Within DFT-r2SCAN, Mo (Im-3m) (in biaxial tension in (100), equal strains in the plane, free along its normal) is found to have a biaxial modulus in the linear elastic regime of 541 GPa.
aluminum oxide (Al2O3) (R-3c, rhombohedral) (corundum structure, equibiaxial tensile strain in the (0001) plane, out-of-plane stress relaxed) was studied in DFT-r2SCAN, where its biaxial modulus in the linear elastic regime equals 612 GPa.
Within DFT-r2SCAN, silicon nitride (Si3N4) (P63/m, hexagonal) (beta-Si3N4 lattice, stretched by the same strain along two orthogonal axes in (0001), thickness free to change) is found to have a biaxial modulus in the linear elastic regime of 594 GPa.